First-principles data

At the DFT (r2SCAN) level, trirutile copper(II) tantalate shows a density of states at the Fermi level with spin-orbit coupling of 0.11 per eV per atom and a cohesive energy E_c including the spin-orbit interaction of 6.53 eV/atom. According to DFT (r2SCAN), Sr6Ge2N (space group P2_1/c) has an elastic stiffness constant C44 of 25.0 GPa, an elastic stiffness constant C55 of 20.5 GPa, an elastic stiffness constant C66 of 21.9 GPa, an elastic stiffness constant C15 of -1.1 GPa, an elastic stiffness constant C25 of -1.4 GPa and an elastic stiffness constant C35 of 2.9 GPa. At the DFT (r2SCAN) level, NaSrYH6 (space group P3) shows a r2SCAN gap without SOC of 3.51 eV. At the DFT (r2SCAN) level, CaAsO3 (space group P-1) shows an average Bader volume of Ca of 12.3 Å³, an average Bader volume of As of 12.6 Å³ and an average Bader volume of O of 15.8 Å³. At the DFT (r2SCAN) level, CaAu2Ga (space group R-3m) shows a density of states at the Fermi energy of 0.39 per eV per atom. According to r2SCAN+rVV10, NaCl-type praseodymium monobismuthide has an average net Bader charge per Pr atom of 1.55 e and an average net Bader charge per Bi atom of -1.55 e. At the r2SCAN+rVV10 level, CeTeCl (space group Pnma) shows an average volume per atom of 27.5 Å³ per atom. According to DFT (r2SCAN), Ta5V5Ge6 (space group Amm2) has a PDOS(E_F) of tantalum 5d orbitals per eV per atom of Ta of 0.57, a PDOS(E_F) of vanadium 3d orbitals per eV per atom of V of 0.83, a PDOS(E_F) of germanium 4s orbitals per eV per atom of Ge of 0.009 and a PDOS(E_F) of germanium 4p orbitals per eV per atom of Ge of 0.060.